* amorphous SiO2 surface bearing 4.1 OH groups per nm², reaction [C7H5O2]* + Ru(tmm)(CO)3 → [C7H5O2]Ru(tmm)(CO)2* + CO (Ru(tmm)(CO)3 = tricarbonyl(trimethylenemethane)ruthenium) at a full inhibitor layer of benzoic acid (bound by PhCOOH + OH* → C7H5O2* + H2O; 3.4 per nm²), less one molecule per cell,, in-plane cell area 1.45 nm²: r2SCAN+rVV10 (remark: not checked against measurements; one patch of a glass that a learned potential made; the slab has a lower form) energy change of reaction from isolated reactants to adsorbed products 0.58 eV, overall reaction energy, separated reactants to separated products 0.70 eV
* bare Cu(111), reaction C4H11O3Si* + H2 → Si(nBu)(OH)3 + H* at a full inhibitor layer of butyltrihydroxysilane (bound by Si(nBu)(OH)3 → SiC4H11O3* + ½ H2; 5.4 per nm²), 1.48 nm² cell: RPBE//r2SCAN+rVV10 (remark: r2SCAN+rVV10 missed its lab check on layers' densities and losses; the reference surface relaxed to a lower form) energy change of reaction from isolated reactants to adsorbed products 0.57 eV, energy of the separated products relative to the separated reactants, with surface annealing -2.05 eV